GGA-PBEsol gives Cu2CdTiTe4 (I-42m) (-1% uniaxial strain along [110]) a calculated direct band gap of 0.322 eV.